When tetragonal Sn2GeSiO8 (space group I-4) (under biaxial strain of +1.6% in the (110) plane) is calculated with PBEsol, the c-axis lattice parameter is 10.87 Å, the mass density is 6.291 g/cc, the average nearest-neighbor distance ⟨d_NN⟩ is 1.785 Å, the smallest first-neighbour distance of tin is 2.052 Å, the longest Sn bond length in the first coordination shell is 2.312 Å and the out-of-plane strain ε_⊥ for the (110) orientation is -1.514 %. When rhombohedral Na2Sn2O3 (space group R-3m) is calculated with HSE06@PBE, the computed band-gap energy is 2.2 eV. When a sheet of In2SeS is calculated with optB88-vdW, the directional harmonic mean hole mass ⟨1/m_h*⟩⁻¹ is 3.697 m_e. When orthorhombic CsCu2I3 (space group Cmcm) is calculated with PBEsol, the computed smallest direct gap is 2.149 eV. We ran PBE on HfPd5 (space group F-43m) (at 10 GPa) and found that its a-axis lattice constant is 7.212 Å, its mass density is 12.58 g/cc, its average nearest-neighbor distance ⟨d_NN⟩ is 2.693 Å, its smallest first-neighbour distance of hafnium is 2.991 Å, its longest Hf bond length in the first coordination shell is 3.123 Å and its change in cell volume is -5.039 %. When BaSrHf2O6 (space group P4/mmm) (-1.5% biaxial strain in the (001) plane) is calculated with PET-MAD-S 1.6+D3(BJ) (machine-learned potential), the V/N is 14 A^3/atom. We ran MACE-MPA-0 (machine-learned potential) on trigonal Mg6SeTe5 (space group P3m1) and found that its V/N is 33 A^3/atom. We ran PBEsol on rhombohedral PdAu (space group R-3m) (under biaxial strain of +1.5% in the (10-10) plane) and found that its V/N is 16 A^3/atom.